First-principles data

cyclo[CH2CH2CHCHCH] adsorbed on Ni-terminated δ-Ni2Si(100) (axes b < a < c) / r²SCAN+rVV10//rev-vdW-DF2 (remark: the same calculation in rev-vdW-DF2 missed its lab check) / formation energy relative to CH$_4$(g) and H$_2$(g): 4.40 eV
NH2NH adsorbed on Ru(0001) precovered with 0.6 cymene per nm², 1.59 nm² cell, cymene: p-cymene / optB88-vdW//rev-vdW-DF2 (remark: the same calculation in rev-vdW-DF2 missed its lab check on clean surfaces) / formation energy relative to NH$_3$(g) and H$_2$(g): 0.23 eV
SiCl on CoSi$_2$(111) with Si termination and an O precoverage of 10.8 per nm², lateral cell area: 1.12 nm² / rev-vdW-DF2 (remark: this method missed its lab check on clean surfaces; the surface itself rearranges; the layer rearranges into a lower form than its reference; an adsorbed state may be short-lived; the layer has a lower arrangement that the search missed; may include a further rebuilding of the surface) / formation energy taking SiH$_4$(g), HCl(g) and H$_2$(g) as reference states: -1.13 eV / change in E$_{ads}$ with respect to the pristine surface (positive = less strongly bound): 0.35 eV
interstitial H near the interface of nitrided SiO2 on 4H-SiC(11-20), 5.3 Å into the 4H-SiC from interface 2, bonded to 1 C + 1 Si at charge +1, bonded to 4 Si at charge -1, Fermi level at the VBM of 4H-SiC, against H2 molecules / HSE06 hybrid DFT (remark: one site in one model; not checked against measurements) / formation energy (q = +1): 0.57 eV / formation energy (q = 0): 2.99 eV
Si-terminated TiSi(210) (lattice constants b < c < a) with adsorbed SiBrI$_2$ / r²SCAN+rVV10//rev-vdW-DF2 (remark: the same calculation in rev-vdW-DF2 missed its lab check; some starts fell apart, so it may be short-lived) / formation energy relative to HBr(g), SiH$_4$(g), HI(g) and H$_2$(g): -4.32 eV
F on O's site in amorphous In-Ga oxide (In:Ga = 1:5), at an O site originally bonded to Ga at 1.85 Å, Ga at 1.87 Å, Ga at 1.95 Å, Fermi level at the conduction band minimum, against ½F2 and ½O2 / DD-PBE0 (remark: a learned potential made the glass; not checked against measurements; one site in one model; may include the glass's own relaxation) / defect formation energy, q = +1: 0.23 eV
SiN on Co/Si-terminated CoSi(100) / optB88-vdW//rev-vdW-DF2 (remark: the same calculation in rev-vdW-DF2 missed its lab check) / formation energy taking NH$_3$(g), SiH$_4$(g) and H$_2$(g) as reference states: 0.00 eV
H/RuAl(100) (adatom, Al-terminated surface, preadsorbed F at 13.0 nm⁻²), lateral cell area: 1.07 nm² / rev-vdW-DF2 (remark: this method missed its lab check on clean surfaces; the surface itself rearranges) / E$_{form}$ (ref. H$_2$(g)): -0.38 eV / change in E$_{ads}$ with respect to the pristine surface (positive = less strongly bound): -0.18 eV
a-In-Ga-Zn-O (In:Ga:Zn = 10:1:1) containing an F_i defect, fluoride when the charge is -1, F bridging Zn, In and In at 2.10, 2.17 and 2.35 Å respectively, Fermi level at the CB minimum, chemical potential set by ½F$_2$ / HISS (remark: a learned potential made the glass; not checked against measurements; one site in one model) / defect formation energy, q = -1: -3.43 eV
CH$_3$NCH on Si-terminated C54-TiSi$_2$(111) / rev-vdW-DF2 (remark: this method missed its lab check) / formation energy taking CH$_4$(g), NH$_3$(g) and H$_2$(g) as reference states: 1.78 eV
RhCl(CO) on the (111) surface of rhodium precovered with 3.0 chlorine atoms per nm², lateral cell area: 1.01 nm² / rev-vdW-DF2 (remark: this method missed its lab check on clean surfaces) / formation energy relative to Rh(s), CH$_4$(g), H$_2$O(g), HCl(g) and H$_2$(g): 0.43 eV / change in E$_{ads}$ with respect to the pristine surface (positive = less strongly bound): 0.01 eV
SiBr on the (110) surface of molybdenum precovered with 14.3 silicon atoms per nm², lateral cell area: 1.12 nm² / rev-vdW-DF2 (remark: this method missed its lab check on clean surfaces) / formation energy taking SiH$_4$(g), HBr(g) and H$_2$(g) as reference states: -1.24 eV / change in E$_{ads}$ with respect to the pristine surface (positive = less strongly bound): 1.26 eV
interstitial Cl in a-InGaZnO$_4$ cooled at a rate of 3 K ps⁻¹, site with chloride when q = -1, Cl–Zn and Cl–In bond lengths 2.41 and 2.58 Å respectively, n-type limit with E$_F$ at the CBM, vs. 1/2 Cl$_2$ / HSE06 hybrid DFT (remark: a learned potential made the glass; not checked against measurements; one site in one model) / defect formation energy, q = -1: 0.04 eV
interstitial O$_2$ molecule in amorphous In-Ga-Zn oxide (In:Ga:Zn = 3:1:2), site beside a cavity, triplet O$_2$ when q = 0, no metal–O bond at either end, n-type limit with E$_F$ at the CBM, vs. O$_2$ gas / DD-PBE0 (remark: a learned potential made the glass; not checked against measurements, and a related check on crystals missed; without dispersion; one site in one model) / defect formation energy, q = 0: 0.77 eV / defect formation energy, q = -1: 0.16 eV / defect formation energy, q = -2: 0.04 eV
O-site F dopant in a-In$_2$O$_3$, in place of an O atom that had three In neighbors at 2.07, 2.08 and 2.14 Å, Fermi level at the bottom of the conduction band, with 1/2 F$_2$ and 1/2 O$_2$ as references / DD-PBE0 (remark: a learned potential made the glass; not checked against measurements; one site in one model) / defect formation energy, q = +1: -1.69 eV
adsorbed Nb(CH$_3$)$_3$ on Si-terminated NbSi$_2$(10$\bar{1}$2) / r²SCAN+rVV10//rev-vdW-DF2 (remark: the same calculation in rev-vdW-DF2 missed its lab check; the surface itself rearranges) / energy of formation from Nb(s), CH$_4$(g) and H$_2$(g): 1.14 eV
CH$_3$C on Al/Ni-terminated NiAl(110) / RPBE//rev-vdW-DF2 (remark: the same calculation in rev-vdW-DF2 missed its lab check) / formation energy relative to CH$_4$(g) and H$_2$(g): 2.74 eV
CF3 adsorbed on Ir(211) / r²SCAN+rVV10//rev-vdW-DF2 (remark: the same calculation in rev-vdW-DF2 missed its lab check) / formation energy taking HF(g), CH$_4$(g) and H$_2$(g) as reference states: 1.62 eV
Mo(CO)4 adsorbed on Mo/N-terminated β-Mo2N(001) / rev-vdW-DF2 (remark: this method missed its lab check; a bond is so stretched that an adsorbate may be little more than its pieces; a ligand is bound by another atom than usual) / formation energy referenced to solid Mo and gas-phase CH$_4$, H$_2$O and H$_2$: 4.80 eV
tantalum nitride (P$\bar{6}$m2), neutral vacancy on the N sublattice (V$_\text{N}$), element-rich limits at μ$_i$ = μ$_i$(pure element) or where a vacancy formation energy reaches zero, other compounds neglected / optB86b-vdW on r²SCAN geometries (remark: not checked against measurements; may not be converged with the cell's size) / Ta-rich formation energy: 2.38 eV / N-rich formation energy: 5.05 eV
an O vacancy in amorphous In-Ga oxide (In:Ga = 1:1), mean over 10 sites with 1 In + 2 Ga around the O site, Fermi level at the conduction band minimum, against ½O2 / HSE06 hybrid DFT (remark: a learned potential made the glass; not checked against measurements) / defect formation energy, q = +2: 2.88 eV
Cu(vtms) adsorbed on Al-terminated θ-CuAl2(001), vtms: vinyltrimethylsilane, SiC5H12 / optB88-vdW//rev-vdW-DF2 (remark: the same calculation in rev-vdW-DF2 missed its lab check) / formation energy referenced to solid Cu and gas-phase CH$_4$, SiH$_4$ and H$_2$: 2.16 eV
Ti(NH)Br4 adsorbed on N/Ti-terminated TiN(100) / RPBE//rev-vdW-DF2 (remark: the same calculation in rev-vdW-DF2 missed its lab check) / formation energy referenced to solid Ti and gas-phase HBr, NH$_3$ and H$_2$: -6.25 eV
SiBrCH$_3$_ads on tungsten (110) / rev-vdW-DF2 (remark: this method missed its lab check; some starts fell apart, so it may be short-lived) / formation energy relative to CH$_4$(g), SiH$_4$(g), HBr(g) and H$_2$(g): 0.41 eV